DFT results

At the scalar-relativistic CCSD(T) level, the isolated neutral H–Bi diatomic system (lowest state found, E(AB) − E(A) − E(B)) (remark: not checked against measurements) shows an interaction potential at an internuclear distance of 0.07 Å of 8885.3 eV, an interaction potential at an internuclear distance of 0.1 Å of 5054.0 eV, an interaction potential at an internuclear distance of 0.125 Å of 3443.8 eV, an interaction potential at an internuclear distance of 0.15 Å of 2451.6 eV, an interaction potential at an internuclear distance of 0.2 Å of 1368.8 eV and an interaction potential at an internuclear distance of 0.25 Å of 850.8 eV.

According to scalar-relativistic r²SCAN, the isolated neutral B–La diatomic system (lowest state found, E(AB) − E(A) − E(B)) (remark: not checked against measurements; r2SCAN's free La atom has a configuration that isn't the lowest in CCSD(T)) has an interaction potential at an internuclear distance of 1.4 Å of 6.404 eV, an interaction potential at an internuclear distance of 1.5 Å of 2.960 eV, an interaction potential at an internuclear distance of 1.6 Å of 0.654 eV, an interaction potential at an internuclear distance of 1.8 Å of -1.776 eV and an interaction potential at an internuclear distance of 2 Å of -2.594 eV.

According to scalar-relativistic r²SCAN, an isolated pair of neutral Ar and Cd atoms (lowest electronic state found, relative to the separate atoms) (remark: not checked against measurements) has an interaction potential at an internuclear distance of 2.2 Å of 1.970 eV, an interaction potential at an internuclear distance of 2.4 Å of 1.076 eV, an interaction potential at an internuclear distance of 2.6 Å of 0.592 eV, an interaction potential at an internuclear distance of 2.8 Å of 0.322 eV, an interaction potential at an internuclear distance of 3 Å of 0.171 eV and an interaction potential at an internuclear distance of 3.25 Å of 0.073 eV.

According to scalar-relativistic LDA, the isolated neutral Al–Ni diatomic system (lowest state found, E(AB) − E(A) − E(B)) (remark: not checked against measurements) has an interaction potential at an internuclear distance of 1.1 Å of 28.77 eV, an interaction potential at an internuclear distance of 1.2 Å of 16.67 eV, an interaction potential at an internuclear distance of 1.3 Å of 9.212 eV, an interaction potential at an internuclear distance of 1.4 Å of 4.444 eV, an interaction potential at an internuclear distance of 1.5 Å of 1.332 eV and an interaction potential at an internuclear distance of 1.6 Å of -0.703 eV.

According to scalar-relativistic Hartree-Fock, the isolated neutral Xe–La diatomic system (lowest state found, E(AB) − E(A) − E(B)) (remark: not checked against measurements) has an interaction potential at an internuclear distance of 0.35 Å of 10774.0 eV, an interaction potential at an internuclear distance of 0.4 Å of 7444.1 eV, an interaction potential at an internuclear distance of 0.45 Å of 5323.6 eV, an interaction potential at an internuclear distance of 0.5 Å of 3847.5 eV, an interaction potential at an internuclear distance of 0.6 Å of 2120.9 eV and an interaction potential at an internuclear distance of 0.7 Å of 1301.0 eV.

At the scalar-relativistic ωB97M-V level, the isolated neutral Cr–Se diatomic system (lowest state found, E(AB) − E(A) − E(B)) (remark: not checked against measurements) shows an interaction potential at an internuclear distance of 1.2 Å of 44.25 eV, an interaction potential at an internuclear distance of 1.3 Å of 27.54 eV, an interaction potential at an internuclear distance of 1.4 Å of 16.64 eV, an interaction potential at an internuclear distance of 1.5 Å of 9.554 eV, an interaction potential at an internuclear distance of 1.6 Å of 4.976 eV and an interaction potential at an internuclear distance of 1.8 Å of -0.054 eV.

At the scalar-relativistic Hartree-Fock level, the isolated neutral I–Ir diatomic system (lowest state found, E(AB) − E(A) − E(B)) (remark: not checked against measurements; lacks spin-orbit coupling, which matters here) shows an interaction potential at an internuclear distance of 1.2 Å of 141.1 eV, an interaction potential at an internuclear distance of 1.3 Å of 92.29 eV, an interaction potential at an internuclear distance of 1.4 Å of 59.58 eV, an interaction potential at an internuclear distance of 1.5 Å of 38.38 eV, an interaction potential at an internuclear distance of 1.6 Å of 24.53 eV and an interaction potential at an internuclear distance of 1.8 Å of 9.488 eV.

At the scalar-relativistic CCSD(T) level, the isolated neutral C–Ru diatomic system (lowest state found, E(AB) − E(A) − E(B)) (remark: not checked against measurements) shows an interaction potential at an internuclear distance of 0.15 Å of 8712.1 eV, an interaction potential at an internuclear distance of 0.2 Å of 5138.0 eV, an interaction potential at an internuclear distance of 0.25 Å of 3268.8 eV, an interaction potential at an internuclear distance of 0.3 Å of 2145.5 eV, an interaction potential at an internuclear distance of 0.35 Å of 1454.9 eV and an interaction potential at an internuclear distance of 0.4 Å of 1019.8 eV.

At the scalar-relativistic LDA level, an isolated pair of neutral O and Ni atoms (lowest electronic state found, relative to the separate atoms) (remark: not checked against measurements) shows an interaction potential at an internuclear distance of 0.4 Å of 877.1 eV, an interaction potential at an internuclear distance of 0.45 Å of 605.7 eV, an interaction potential at an internuclear distance of 0.5 Å of 423.7 eV, an interaction potential at an internuclear distance of 0.6 Å of 217.7 eV, an interaction potential at an internuclear distance of 0.7 Å of 118.8 eV and an interaction potential at an internuclear distance of 0.8 Å of 66.94 eV.

According to scalar-relativistic Hartree-Fock, the isolated neutral Fe–Nb diatomic system (lowest state found, E(AB) − E(A) − E(B)) (remark: not checked against measurements) has an interaction potential at an internuclear distance of 0.25 Å of 10838.6 eV, an interaction potential at an internuclear distance of 0.3 Å of 7085.4 eV, an interaction potential at an internuclear distance of 0.35 Å of 4719.5 eV, an interaction potential at an internuclear distance of 0.4 Å of 3290.7 eV, an interaction potential at an internuclear distance of 0.45 Å of 2358.2 eV and an interaction potential at an internuclear distance of 0.5 Å of 1721.0 eV.

According to scalar-relativistic MP2, the isolated neutral C–Xe diatomic system (lowest state found, E(AB) − E(A) − E(B)) (remark: not checked against measurements) has an interaction potential at an internuclear distance of 1 Å of 71.67 eV, an interaction potential at an internuclear distance of 1.1 Å of 46.64 eV, an interaction potential at an internuclear distance of 1.2 Å of 30.01 eV, an interaction potential at an internuclear distance of 1.3 Å of 19.16 eV, an interaction potential at an internuclear distance of 1.4 Å of 12.19 eV and an interaction potential at an internuclear distance of 1.5 Å of 7.727 eV.

According to scalar-relativistic ωB97M-V, an isolated pair of neutral Kr and Ag atoms (lowest electronic state found, relative to the separate atoms) (remark: not checked against measurements) has an interaction potential at an internuclear distance of 0.3 Å of 10187.5 eV, an interaction potential at an internuclear distance of 0.35 Å of 6895.7 eV, an interaction potential at an internuclear distance of 0.4 Å of 4898.5 eV, an interaction potential at an internuclear distance of 0.45 Å of 3452.3 eV, an interaction potential at an internuclear distance of 0.5 Å of 2479.4 eV and an interaction potential at an internuclear distance of 0.6 Å of 1390.6 eV.

At the scalar-relativistic Hartree-Fock level, the isolated neutral V–Sr diatomic system (lowest state found, E(AB) − E(A) − E(B)) (remark: not checked against measurements) shows an interaction potential at an internuclear distance of 2 Å of 4.840 eV, an interaction potential at an internuclear distance of 2.2 Å of 3.214 eV, an interaction potential at an internuclear distance of 2.4 Å of 2.120 eV and an interaction potential at an internuclear distance of 2.6 Å of 1.416 eV.

According to scalar-relativistic Hartree-Fock, the isolated neutral Li–Pt diatomic system (lowest state found, E(AB) − E(A) − E(B)) (remark: not checked against measurements; lacks spin-orbit coupling, which matters here) has an interaction potential at an internuclear distance of 1.3 Å of 7.713 eV, an interaction potential at an internuclear distance of 1.4 Å of 5.169 eV, an interaction potential at an internuclear distance of 1.5 Å of 3.458 eV, an interaction potential at an internuclear distance of 1.6 Å of 2.001 eV and an interaction potential at an internuclear distance of 1.8 Å of 0.084 eV.

According to scalar-relativistic ωB97M-V, the isolated neutral He–Mn diatomic system (lowest state found, E(AB) − E(A) − E(B)) (remark: not checked against measurements) has an interaction potential at an internuclear distance of 3.25 Å of 0.032 eV.

At the scalar-relativistic PBE0 level, the isolated neutral Ga–Lu diatomic system (lowest state found, E(AB) − E(A) − E(B)) (remark: not checked against measurements) shows an interaction potential at an internuclear distance of 1.4 Å of 29.24 eV, an interaction potential at an internuclear distance of 1.5 Å of 19.59 eV, an interaction potential at an internuclear distance of 1.6 Å of 13.10 eV, an interaction potential at an internuclear distance of 1.8 Å of 5.708 eV, an interaction potential at an internuclear distance of 2 Å of 1.833 eV and an interaction potential at an internuclear distance of 2.2 Å of -0.259 eV.